Simulation summary

- gas-phase reaction ZnCl2(AsH3) → ZnCl2 + AsH3: PBE0-D3(BJ) interatomic distance from zinc to the arsenic atom of the leaving ligand in the reactant 2.647 angstrom, total Wiberg-Mayer bond order to the dissociating ligand 0.19, relaxed bond stiffness (inverse compliance) of the bond being cleaved 29 N/m, Bader charge of the leaving ligand in the reactant 0.16 e, D_e (frozen fragment geometries) 62 kJ/mol